Calculated properties

Task: estimate the Boltzmann equation in the hybrid HSE06 result for YHS (space group P-6m2, #187) (temperature: 300).
Answer: average lattice thermal conductivity at 300 K from the Boltzmann transport equation (HSE06) 28.75 W m⁻¹ K⁻¹, smallest principal value of the HSE06 BTE lattice thermal conductivity tensor at 300 K 23.85 W m⁻¹ K⁻¹, ratio of maximum to minimum directional lattice thermal conductivity at 300 K from the Boltzmann transport equation with HSE06 1.31, average phonon linewidth-to-frequency ratio at 300 K from the Boltzmann transport equation with HSE06 0.40 % and coherence (tunnelling) conductivity normalised to total κL at 300 K (HSE06 + BTE) 0.00 %

Q: What does r²SCAN+rVV10 give for In2Te2S (space group Imm2, #44)?
A: The phonon thermal conductivity κph in the direction where it is highest, from the Boltzmann equation with r2SCAN at 300 K is 4.41 W m⁻¹ K⁻¹.